First-principles data

Crystal & Case & Theory & Remark & Core-level Mo 3d5/2 binding energy (from the Fermi level, calibrated to one measured line) [eV] & Core-level Mo 3d5/2 binding-energy shift (relative to the substrate's own line) [eV] \\
\hline
adsorbate-free Mo (110) facet & surface Mo atom (bonded to H and 10 Mo, and to Si of the adsorbate; level with the adsorbate-free surface's top heavy atom; one of 4 alike) beside intact adsorbed Si2H6, coverage 0.89 per nm² & PBEsol ΔSCF on r²SCAN+rVV10 geometries & its lab check passed, but had no case like this; partly dissociated, with a bond stretched by over 18%; at best metastable, as a reacted form is lower & 227.62 & -0.28 \\